{"compound": "amorphous InGaZnO4 of low density (4.75 g/cm³)", "system": "O atom (neighbours Ga at 2.00 Å (which has 4 O), In at 2.05 Å (4 O), In at 2.09 Å (6 O); 2.55 Å from the defect) at interstitial H (charge -1; as H on metal; nearest metals Ga at 1.7 Å, Zn at 1.8 Å, Ga at 3.1 Å, In at 3.4 Å and In at 3.5 Å)", "method": "r2SCAN ΔSCF", "remark": "not checked against measurements; a learned potential made the glass; usually not the lowest form at this charge; without the cell's charged background, about 0.2 eV higher per unit of positive charge", "oxygen 1s core-level binding energy minus its mean value in the film without defects [eV]": -0.37}
{"compound": "a-InGaZnO (In:Ga:Zn = 1:1:4)", "system": "O atom (neighbours Ga at 1.83 Å (which has 4 O), Ga at 1.85 Å (4 O), In at 2.23 Å (6 O); 2.88 Å from the defect) at an O vacancy holding one H (charge +1; as H on metal; the missing O was bonded to 1 In, 1 Ga and 1 Zn; nearest metals In at 1.8 Å, Zn at 2.5 Å, Ga at 2.6 Å, In at 3.2 Å and Zn at 3.4 Å)", "method": "r2SCAN ΔSCF", "remark": "not checked against measurements; a learned potential made the glass; without the cell's charged background, about 0.2 eV higher per unit of positive charge", "oxygen 1s core-level binding energy minus its mean value in the film without defects [eV]": 0.76}
{"compound": "α-cristobalite SiO2(101) with 2.4 OSiMe3 and 2.4 OH per nm²", "system": "O atom (in C3H6O; bonded to C, and to Si of the surface) of reacted acetone (turned into C4H9O (with CH3 from the slab, on Si)), coverage 0.61 per nm²", "method": "r2SCAN ΔSCF on r2SCAN+rVV10 geometries", "remark": "not checked against measurements; one of several forms of this termination; other products may be lower", "core-level O 1s binding-energy shift (relative to O bonded to C in gaseous acetone) [eV]": -1.51, "initial-state part of the O 1s shift (relative to O bonded to C in gaseous acetone) [eV]": -0.34, "final-state (screening) part of the O 1s shift (relative to O bonded to C in gaseous acetone) [eV]": -1.17}